When monoclinic K4Pd2S3O3 (space group Cm) is calculated with optPBE-vdW, the enthalpy of mixing ΔH_mix from the C2/m end members K2PdO3 and K2PdS3 is 78.25 meV per atom.